compound & symmetry & system & method & remark & surface energy [J/m²] & measured \\
\hline
(10-11)-oriented AlB2-type ScB$_{2}$ surface & - & film 4.3 angstroms in thickness & vdW-DF3-opt2 & doubtful: it includes the strain energy of another functional's geometry & 2.73 & - \\
RbK2SnSb3 & Cm & (010) surface, 4.3 Å film & PBEsol & - & 0.33 & - \\
La2ScZn & P4mm & (110) surface, 7.5 Å film & r2SCAN & - & 0.84 & - \\
(10-10)-oriented trigonal Fe$_{5}$Si surface & P-3m1, no. 164 & film 13.6 angstroms in thickness & PBEsol & - & 3.03 & - \\
(10-10)-oriented hexagonal Mg$_{3}$IrGa$_{3}$Ge$_{2}$ surface & P-62m, no. 189 & film 17.7 angstroms in thickness & r2SCAN+rVV10 & doubtful: it includes the strain energy of another functional's geometry & 0.98 & - \\
(11-20)-oriented trigonal FeCo$_{3}$Ni$_{2}$ surface & P3m1, no. 156 & film 4.9 angstroms in thickness & EAM (force field) & - & 2.12 & - \\
(010)-oriented orthorhombic MgZnO$_{2}$ surface & Pmc2$_{1}$, no. 26 & film 16.8 angstroms in thickness & r2SCAN & - & 1.44 & - \\
Ga2AlB2As5 & R3m & (11-20) surface, 3.7 Å film & LDA & doubtful: it includes the strain energy of another functional's geometry & 0.58 & - \\
(11-20)-oriented trigonal RbMgCrBr$_{6}$ surface & P312, no. 149 & film 13.3 angstroms in thickness & PBEsol & - & 0.22 & - \\
(11-20)-oriented rhombohedral Cd$_{3}$HgZnS$_{5}$ surface & R3m, no. 160 & film 6.1 angstroms in thickness & r2SCAN & - & 0.43 & - \\
(100)-oriented tetragonal CaMgGa$_{2}$Al surface & I-4m2, no. 119 & film 8.5 angstroms in thickness & HSE06 & doubtful: it includes the strain energy of another functional's geometry & 0.98 & - \\
(10-11)-oriented rhombohedral Au$_{6}$CuSn$_{12}$ surface & R-3, no. 148 & film 7.7 angstroms in thickness & r2SCAN+rVV10 & - & 0.74 & - \\
(001)-oriented orthorhombic CoGa$_{2}$ surface & Cmcm, no. 63 & film 22.4 angstroms in thickness & PBEsol & - & 1.60 & - \\
(110)-oriented tetragonal Al$_{2}$AsBi surface & I-42d, no. 122 & film 8.5 angstroms in thickness & r2SCAN & - & 0.61 & - \\
(101)-oriented tetragonal Mn$_{3}$Co$_{7}$ surface & P4/mmm, no. 123 & film 7.2 angstroms in thickness & PBEsol & not the ground state; doubtful & 3.21 & - \\
(010)-oriented monoclinic CaPdGe surface & P2$_{1}$/c, no. 14 & film 11.4 angstroms in thickness & SOGGA & doubtful: it includes the strain energy of another functional's geometry & 1.20 & - \\
(110)-oriented orthorhombic BaHfSe$_{3}$ surface & Cmcm, no. 63 & film 10.0 angstroms in thickness & MACE-MPA-0 (machine-learned potential) & - & 0.25 & - \\
KBiSSe & R3m & (11-20) surface, 8.3 Å film & WC & doubtful: it includes the strain energy of another functional's geometry & 0.42 & - \\
WPd2Ag & P4/mmm & (110) surface, 3.9 Å film & SevenNet-l3i5 (machine-learned potential) & - & 1.39 & - \\
NiCu2Al2 & Cm & (010) surface, 7.1 Å film & EAM (force field) & - & 1.43 & - \\
(001)-oriented orthorhombic LaIrIn$_{2}$ surface & Cmcm, no. 63 & film 4.1 angstroms in thickness & r2SCAN-L & doubtful: it includes the strain energy of another functional's geometry & 1.06 & - \\
(311)-oriented Ag surface & - & film 8.6 angstroms in thickness & PBEsol & - & 1.20 & Ag (Fm-3m): mean surface energy = 1.12 J/m² (solid at melting point) \\
(110)-oriented monoclinic TaW$_{2}$Mo$_{8}$ surface & C2/m, no. 12 & film 12.4 angstroms in thickness & HSE06 & doubtful: it includes the strain energy of another functional's geometry & 3.61 & - \\
(11-20)-oriented rhombohedral Au$_{3}$Sb$_{2}$ surface & R-3m, no. 166 & film 4.0 angstroms in thickness & vdW-DF3-opt1 & doubtful: it includes the strain energy of another functional's geometry & 0.86 & - \\
(101)-oriented tetragonal Ti$_{5}$WRu$_{4}$ surface & P4/mmm, no. 123 & film 9.0 angstroms in thickness & mBEEF & doubtful: it includes the strain energy of another functional's geometry & 2.98 & - \\
(110)-oriented tetragonal AuZn$_{2}$Ga surface & P4/mmm, no. 123 & film 12.3 angstroms in thickness & HSE06 & doubtful: it includes the strain energy of another functional's geometry & 0.43 & - \\
(001)-oriented orthorhombic Hf$_{2}$BN surface & Cmcm, no. 63 & film 9.5 angstroms in thickness & mBEEF & doubtful: it includes the strain energy of another functional's geometry & 2.57 & - \\
Zr2Se & P63/mmc & (11-20) surface, 6.9 Å film & LDA & doubtful: it includes the strain energy of another functional's geometry & 1.77 & - \\
(001)-oriented orthorhombic Fe$_{5}$Ni$_{6}$Ge surface & Immm, no. 71 & film 10.5 angstroms in thickness & r2SCAN & - & 2.55 & - \\
(100)-oriented tetragonal ScRh$_{2}$Si surface & I4/mmm, no. 139 & film 4.1 angstroms in thickness & PBEsol & - & 1.59 & - \\
(0001)-oriented rhombohedral Ta$_{2}$NbCo$_{9}$ surface & R-3m, no. 166 & film 6.2 angstroms in thickness & r2SCAN & - & 2.59 & - \\
(110)-oriented tetragonal CaMgLaAg surface & P4mm, no. 99 & film 10.6 angstroms in thickness & r2SCAN & - & 0.76 & - \\